cubic Nb6SnPb (No. 200); PET-OMat-S (machine-learned potential); S-wave velocity of the polycrystalline material 1.296 km/s; Debye temperature ΘD from the average sound velocity 164.1 K
tetragonal LaAuCuGa2 (No. 129); optB88-vdW; density of states within about 0.2 eV of the Fermi energy 0.608 states/eV per atom
NiCu5Al4 (P3m1), Sn substituting for Al (site 1 of 4), 8.33% Sn; HSE12s (remark: doubtful: the cells may be in different spin or electronic states, so their differences needn't come from the stated change); density of states within about 0.4 eV of the Fermi energy 0.259 states/eV per atom
monoclinic Sr2AlGeAs (No. 11); GW (G0W0@r2SCAN); theoretical VBM–CBM gap 0.56 eV
monoclinic MnTe2S6 (No. 12), sheet, number of layers: 2; r²SCAN; electron affinity 5.61 eV
Ba2AuSi (R3m), (11-20) surface, 6.7 Å film; HSE; theoretical VBM–CBM gap 0.00 eV
tetragonal BeHg4S5 (No. 82); GGA-PBEsol; E_f -0.34 eV per atom
VCo3 (Pm-3m), (111) surface, 6.0 Å film; r²SCAN (remark: doubtful); density of states within about 0.2 eV of the Fermi energy 0.876 states/eV per atom; spin polarization near EF -76.00 %; highest spin moment of any atom 1.857 μB